Formula	Space group	System	Method	Remark	Result
SnTaTi	-	(001) slab, t ≈ 7 Å, outermost Sn atoms replaced with Pb	DFT-r2SCAN	-	E_vac − E_F 3.92 eV
WC-type MoC	-	Zn substituting for Mo (Zn_{Mo}), 1 out of 18	DFT-HSE06	-	substitutional energy 4.67 eV
HfTl2Br2I4	C2/m, no. 12	-	TASK	-	calculated bandgap energy 3.24 eV
IrZnGa4	I4/mcm	neutral Zn-on-Ga antisite, 24-atom cell, from the pure elements	r2SCAN+SOC	-	energy of formation 0.29 eV
PtFeTi2Sb2	I-42d, no. 122	-	DFT-r2SCAN	doubtful	orientationally averaged effective hole mass (harmonic average) 0.657 m_e
Sn5GeS6	-	nanosheet	DFT-PBEsol	doubtful	ionization energy 4.48 eV
Li2FrAs	Pmmn, no. 59	(010) surface, film 17.6 angstroms in thickness	DFT-PBEsol	-	ionization energy 2.67 eV
Al3Cu6Eu2Ba	C2/m, no. 12	-	DFT-r2SCAN	-	net magnetization 1.22 μ_B/atom
Nb5Cu	P4/mmm	(101) surface, 12.4 Å film	DFT-PBEsol	-	density of states within about 0.2 eV of the Fermi energy 1.010 states/eV per atom
Zr2AuC	Cmcm	(100) surface, 6.5 Å film	PET-OMat-S (machine-learned potential)	-	specific surface energy 1.92 J/m²
Ag2BeSiTeSe3	P1, no. 1	-	HLE17	-	optical transition energy (median) 5.517 eV
LuLi2KSb2	P-3m1, no. 164	Na substituting for Li (Na_{Li}), 1 out of 18	DFT-HSE06	-	calculated width of the largest electronic gap close to E_F 1.081 eV; calculated HOMO-LUMO gap 1.081 eV